When an O atom (bonded to 2 In and 2 Ga; to 1 In and 2 Ga without the defect; 2.23 Å from the defect) at an O vacancy (charge +2; the missing O was bonded to 3 Ga; nearest metals Ga at 2.0 Å, Ga at 2.1 Å, Ga at 2.2 Å, In at 3.2 Å and Ga at 3.7 Å) in amorphous In-Ga mixed oxide with a molar In-to-Ga ratio of 1:2 is calculated with DFT (r2SCAN) (remark: not checked against measurements; a learned potential made the glass; includes a lasting rearrangement of the glass; without the cell's charged background, about 0.2 eV higher per unit of positive charge; with the core hole its sign may differ), the initial-state ΔBE(O 1s) vs. the O mean in the defect-free film is 0.78 eV and the initial-state ΔBE(O 1s) vs. the same atom without the defect is 0.61 eV. We ran r²SCAN ΔSCF on an O atom (neighbours Ga at 1.83 Å (which has 4 O), Ga at 1.89 Å (4 O), Ga at 1.94 Å (5 O)) in Ga2O3 with an amorphous structure (no defects, quench #6) (remark: not checked against measurements; a learned potential made the glass) and found that its core-electron binding energy shift ΔCEBE of O 1s from the O mean in the defect-free film is 0.44 eV. We ran rev-vdW-DF2//r²SCAN+rVV10 on the reaction O-H* + TiCp(NMe2)3 → O-Ti(C5H5)(NMe2)2* + HNMe2 (first ligand exchange) on α-cristobalite SiO2(101) with 4.9 single silanols per nm² (1.63 nm² cell) (remark: not checked against measurements) and found that its energy change on reactant adsorption (adsorbed minus separated) is -0.97 eV, its reaction energy from separated reactants to separated products is -1.38 eV, its reaction energy at the best site found, after byproduct desorption and relative to the separated reactants is -1.50 eV and its pre-desorption reaction energy E_rxn (vs. separated reactants) is -1.11 eV. When the recoil ejection of H from the surface of β-Si3N4(0001) slab with 6.0 F atoms and 6.0 NH groups per nm² (kick 25° from the outward normal at a random open azimuth to the H atom, which has 1 H-N bond to the surface and lies 0.45 Å below the highest atom, 1.50 nm² cell at 0 K) is calculated with r²SCAN molecular dynamics (remark: not checked against measurements; from the kinematics of one elastic head-on hit from behind, so not a sputtering threshold), the He ion energy required to give the threshold recoil in a head-on elastic collision is 8.86 eV, the Ne ion energy required to give the threshold recoil in a head-on elastic collision is 31.4 eV, the Ar ion energy required to give the threshold recoil in a head-on elastic collision is 59.3 eV, the Kr ion energy required to give the threshold recoil in a head-on elastic collision is 121 eV, the Xe ion energy required to give the threshold recoil in a head-on elastic collision is 188 eV and the min. e-beam energy for threshold recoil is 2.61 keV. When a regular C-C bond with added O (charge 0; 0.5 Å into the 4H-SiC from the interface at the Si face (0001) of 4H-SiC; nearest its centre are C at 0.6 Å, O at 1.2 Å and C at 1.3 Å) in a stack of atomistic model 4 of SiO2 on the basal planes of 4H-SiC is calculated with PBEsol on HSE06 geometries (remark: atoms' shifts narrowly missed their lab check; one small model of the interface; a bond of the stack has broken; the named bond stays whole, and another breaks), the mean defect-induced chemical shift of the silicon 2p binding energy (initial state, 2 atoms at 3.5 Å from the defect centre) is -0.03 eV, the change in initial-state O 1s binding energy caused by the defect at one atom 3.7 Å from its centre is 0.06 eV and the change in initial-state O 1s binding energy caused by the defect at one atom 3.8 Å from its centre is -0.12 eV. When a Ti interstitial defect in 4H-SiC [P63mc] (4H polytype, charge +2, 2 unpaired electrons) is calculated with DFT (r2SCAN), the Ti–C interatomic distance (3 closest C neighbours) is 2.09 Å, the stretching force constant between titanium and each of its 3 nearest carbon atoms is 10.2 eV/Å², the Ti–Si interatomic distance (3 closest Si neighbours) is 2.23 Å, the stretching force constant between titanium and each of its 3 nearest silicon atoms is 14.9 eV/Å², the Ti–C distance (4th to 6th nearest C atoms) is 2.35 Å and the Ti–C stretching force constant for the 4th to 6th nearest C atoms is 2.9 eV/Å². We ran DFT (LDA) on a perovskite-type SrZrO3/BaZrO3 superlattice with (111) interfaces (3 cation planes alternating with 1, P21 cell under zero external stress) (remark: not checked against measurements) and found that its calculated energy band gap is 3.67 eV. We ran optB86b-vdW on a bilayer of H-MoSTe (Te-Mo-S from the bottom) on H-MoSTe (S-Mo-Te from the bottom) sliding from AbA BcB to AbA CaC stacking (stacking sequence read from the bottom up, capital letters denote anions) (remark: not checked against measurements; sensitive to the choice of valence shells) and found that its interlayer BE is 24.42 meV/Å^2, its energy barrier for interlayer sliding is 14.82 meV per unit cell, its E_barrier/A for interlayer sliding is 1.535 meV/Å^2 and its interlayer shear strength is 402 MPa.